DFT results

At the RPBE//rev-vdW-DF2 level, the reaction of adsorbed BH3 with adsorbed Cl to give adsorbed BH2 and adsorbed HCl on Mo(321) pre-covered with 7.2 Cl atoms per nm² (1.11 nm² cell) (remark: the layer rearranges into a higher form than its reference, and a lower one may exist) shows an activation energy Ea (reference: reactants adsorbed separately) of 1.95 eV and a transition-state energy relative to the separately adsorbed products of 0.81 eV.
According to r2SCAN+rVV10, the reaction Al-O + H2 → Al-H + H-O of one molecule with one Al-O bond in amorphous-phase Al3O3N (at one 1.74 Å bond picked for a low transition state, with the attacked Al bonded to 3 O and 1 N, and the leaving O to 3 Al at angles of 117° and 126° to the bond, before the molecule comes) (remark: a learned potential made the glass) has a Bader charge on the attacked Al atom of 2.47 e and a net Bader charge on the departing O of -1.66 e.
According to HISS, O-site N near the a-SiO2/a-InGaZnO4 interface (3.0 Å into the amorphous InGaZnO4 from interface 1) (remark: one site in one model; a metastable level in HSE06; includes a wider rearrangement of the stack; an unsure charge correction; its depth differs with its charge; the same calculation in HSE06 missed its lab check) has an ε(+7/+6) − E_VBM, a-InGaZnO4 of 2.21 eV.
According to LAK on r2SCAN geometries, 3C-SiC (F-43m) containing 1.5×10²¹ cm⁻³ of substitutional Cd_Si (3.12% of the Si sublattice) (periodic array of neutral dopants, at the undoped r2SCAN lattice, no spin-orbit coupling) (remark: not checked against measurements; the valence band edge is ill-defined) has a calculated average energy above EV of the second-lowest minority-spin defect band in the gap of 0.80 eV, a calculated lower edge of the second-lowest minority-spin impurity band in the band gap relative to the VBM of 0.72 eV, a calculated upper edge of the second-lowest minority-spin in-gap impurity band relative to the VBM of 0.90 eV, a filled fraction of the second-lowest in-gap impurity band (minority spin) of 4 %, a Cd weight of the second-lowest minority-spin in-gap impurity band of 18 % and a share of the second-lowest minority-spin intragap impurity band carried by the host atoms adjacent to the Cd dopant of 39 %.
According to ωB97M-V/C-PCM//B3LYP-D4, aqueous Zr–N bond cleavage by H2O in Zr(OH)3-NH2 (oxidized Zr nitride surface cluster) (3 further explicit waters, in pure water, hydrolysis) (remark: this method missed its lab check; includes the metal's uptake of water; the metal may hold too few waters) has a Gibbs free energy change from the separated reactants to the product complex at 25 °C of -121.0 kJ mol⁻¹.
According to r2SCAN, an O atom (bonded to 1 In and 2 Ga; 3.69 Å from the defect) at an O vacancy holding two H (charge +2; as one H on metal and a hydroxyl; the missing O was bonded to 2 In and 1 Ga; nearest metals Ga at 1.9 Å, In at 2.3 Å, In at 2.4 Å, In at 3.4 Å and Ga at 3.5 Å) in indium gallium oxide (amorphous, 1 In per 2 Ga) (remark: such values missed their lab check; a learned potential made the glass; includes a lasting rearrangement of the glass) has a nuclear quadrupole coupling constant C_Q of ¹⁷O of 5.85 MHz and an EFG asymmetry parameter η of 0.43.
According to PBE0-D3(BJ) on r2SCAN+rVV10 geometries, the reaction Hf-O + H2 → Hf-H + H-O of one molecule with one Hf-O bond in amorphous Hf2Si2O5N2 (at one 2.33 Å bond picked as typical, with the attacked Hf bonded to 5 O and 2 N, and the leaving O to 1 Si and 2 Hf at angles of 87° and 108° to the bond) (remark: not checked against measurements; a learned potential made the glass; the search is unsure in glasses with a metal) has an E(pre-reaction complex) − E(empty glass) − E(free molecule) of 0.23 eV.
According to r2SCAN+rVV10, the (100) surface of rock salt (Fm-3m) GaN (with water at a chemical potential of -1.0 eV from a free molecule's energy at 0 K, lowest termination found) (remark: this method missed its lab check) has a surface energy of -0.28 J/m2.
At the LAK with a full core hole on r2SCAN geometries level, the mean spectrum of 8 random O atoms in In2O3 with an amorphous structure (defect-free, quenched sample 5, 1 eV broadening, energy scale calibrated to ZnO's measured peak) (remark: such values missed their lab check; a learned potential made the glass) shows an O K-edge XANES onset energy at σ = 0.25 Mb of 531.37 eV, a centroid energy of the O K-edge absorption spectrum between 528 and 548 eV of 538.17 eV, an oxygen K-edge absorption peak energy (1st of 2 peaks) of 533.3 eV and an absorption peak position E_peak at the O K edge (peak 2 of 2) of 537.6 eV.
According to HSE06 ΔSCF on r2SCAN+rVV10 geometries, a surface N atom (bonded to 3 Si; 0.4 Å below the adsorbate-free surface's top heavy atom; one of 2 alike) beside reacted NF3 (split into N (on N) and 3 × F (on Si)) on clean β-Si3N4(0001) slab (coverage 0.67 per nm²) (remark: its lab check passed, but had no case like this; the surface is metastable, as it has a lower form; other products may be lower) has a binding energy Eb of the nitrogen 1s level with respect to the vacuum level of the surface without adsorbates (calibrated to one measured line) of 402.52 eV and a N 1s BE shift from the substrate signal of -0.13 eV.
According to harmonic transition-state theory on RPBE//rev-vdW-DF2, the dissociation of adsorbed SiH2I2 into adsorbed SiHI2 and H on CO-precovered Ni/Si-terminated NiSi(111) (8.6 CO/nm²) (1.16 nm² cell) (remark: the surface itself rearranges; the layer rearranges into a higher form than its reference, and a lower one may exist; the barrier may be too low, as DFT didn't follow the whole path) has a log10 kb (s⁻¹ per site, unit coverages) at 300 °C of -2.8 and a common logarithm of the reaction probability per surface collision from the gas phase at 300 °C, layer blocking not included of -32.9.
According to HISS, interstitial hydrogen in amorphous indium tungsten oxide (In:W = 5:1) (165-atom sample no. 4, Fermi level at the conduction band minimum, against ½H2) (remark: a learned potential made the glass; the activation energy is too high, to judge by measurements on In-Ga-Zn oxides) has a formation plus migration energy for long-range diffusion, from the lowest-energy site, charge state +1 of 0.75 eV.
At the optB86b-vdW on r2SCAN geometries level, a Cr dopant on an Al site in cubic AlSc in Pm-3m shows an atomic magnetic moment of chromium of 1.30 μ_B.
At the HSE06 on r2SCAN geometries level, a Ga atom (bonded to 5 O at 1.88 to 1.95 Å) in indium gallium oxide (amorphous, 1 In per 5 Ga) (defect-free, quenched sample 4) (remark: such values missed their lab check; a learned potential made the glass) shows a nuclear quadrupole coupling constant C_Q of ⁷¹Ga of -8.2 MHz.
At the r2SCAN level, Ru (hcp) sigma-7 (21-30)[0001] symmetric tilt boundary containing Ar (one solute atom per 0.61 nm²) (remark: not checked against measurements; the host has moments that may be an artifact) shows a solute energy at the fracture surface, left in place after cleavage, relative to substitutional solution in bulk Ru (negative = segregates) of -8.03 eV.
At the r2SCAN ΔSCF on r2SCAN+rVV10 geometries level, an O atom (bonded to C and Si, and to Ta of the surface; O-C 1.43 Å, O-Si 1.84 Å, O-surface Ta 2.21 Å; one of 2 alike) of intact adsorbed Si(OEt)4 on adsorbate-free cubic-phase TaN(100) with structural distortion (coverage 0.65 per nm²) (remark: its lab check passed, but had no case like this; the thin slab distorts; the surface is metastable, as it has a lower form; the slab is probably too thin, so it may be 0.4 eV off; the hole is probably overscreened in this small cell) shows a binding energy of the O 1s photoemission line (zero at the Fermi level, calibrated using one measured line) of 533.00 eV.
At the RPBE-D3(0) on r2SCAN+rVV10 geometries level, one Kr atom on free-standing monolayer 1H-MoS2 with a hole of one ring (three Mo and three S columns) (in its physisorption well) shows a total magnetization of 0.00 μ_B.
At the r2SCAN+rVV10 level, the reaction Si-O + H2 → Si-H + H-O of one molecule with one Si-O bond in amorphous-phase La2Si2O7 (at one 1.63 Å bond picked as typical, with the attacked Si bonded to 4 O, and the leaving O to 1 Si and 2 La at angles of 103° and 134° to the bond, with the molecule beside it, before it reacts) (remark: a learned potential made the glass; other bonds change too) shows an internuclear distance r between the attacked silicon and the leaving oxygen of 1.63 Å, a distance of the molecule's attacking hydrogen atom from the attacked silicon atom of 5.20 Å, a H(attacking)–H(transferred) distance of 0.76 Å and a d(O_leaving–H_transferred) of 4.61 Å.
According to dielectric-dependent r2SCAN hybrid on r2SCAN geometries, Al substituting for Ge at the 90° Shockley partial in cubic Ge in Fd-3m (Burgers vector 1/6⟨112⟩, line along ⟨110⟩, glide plane (111), core structure: glide set, with the single-period reconstruction, one defect per 16.1 Å of line) (remark: the same calculation in r2SCAN missed its lab check in Si; an electronic state is unsure) has an Eb to the dislocation (q = -1, Eb > 0 attractive) of 0.31 eV.
At the r2SCAN with a full core hole level, an O atom (neighbours Ga at 1.85 Å (which has 4 O), Ga at 1.90 Å (4 O), Zn at 1.94 Å (4 O); 2.88 Å from the defect) at an O vacancy (charge +2; the missing O was bonded to 1 Ga and 3 Zn; nearest metals Zn at 2.1 Å, Ga at 2.3 Å, Zn at 2.5 Å, Zn at 2.7 Å and Zn at 2.9 Å) in gallium zinc oxide (amorphous, 1 Ga per 2 Zn) (1 eV broadening, energy scale calibrated to ZnO's measured peak) (remark: not checked against measurements; a learned potential made the glass; includes a lasting rearrangement of the glass) shows an absolute height of the 1st of 2 peaks in the oxygen K-edge absorption spectrum of 1.55 Mb and an O K-edge XAS peak cross-section (peak 2 of 2) of 0.70 Mb.
At the HSE06 level, the Sn–H complex (Sn_Hf–H_i) in baddeleyite-type HfO2 (net spin 1 μB at charge -2 and 0 μB at charge -3) (remark: one charge is never the lowest (negative U); the pair isn't bound at some charges; such energies were too low in their lab check) shows a photon energy of vertical emission on electron capture at charge -2, if radiative of 0.16 eV and a vertical absorption energy for exciting an electron from the defect at charge -3 to the conduction band of 2.58 eV.
At the ωB97M-V/SMD//B3LYP-D4 level, the first transition state in the aqueous cleavage of the Si-O bond of SiF2-O in the ring SiF2O(SiH2O)3 (a cluster model of SiO2) by H3PO4 (3 further explicit waters, etchant at 1 mol/L, associative path; at this point: Si-O forms) shows a Wiberg bond order between the central Si and the leaving O of 0.74, an IAO charge on the central Si atom of 2.00 e, an IAO charge q(O) of the leaving atom of -1.01 e and a Wiberg index for the partially formed Si-O bond of 0.23.
According to rev-vdW-DF2//r2SCAN+rVV10, W(NtBu)2(NMe2)2 adsorbed on bare rutile TiO2(110) (coverage 0.65 per nm², intact) (remark: not checked against measurements; partly dissociated, with a bond stretched by over 18%; depends on the slab's thickness; at best metastable, as a reacted form is lower in r2SCAN+rVV10) has an adsorption energy (negative if bound) of -1.51 eV.
At the HSE06 on r2SCAN geometries level, an O atom (bonded to 4 In; 3.00 Å from the defect) at an O vacancy holding one H (charge +1; as H on metal; the missing O was bonded to 3 In and 1 Ga; nearest metals In at 2.1 Å, In at 2.3 Å, In at 2.3 Å, Ga at 2.4 Å and Ga at 3.7 Å) in amorphous 3:2:1 indium-gallium-zinc oxide (remark: such values missed their lab check; a learned potential made the glass) shows a nuclear quadrupole coupling constant C_Q of ¹⁷O of -1.76 MHz.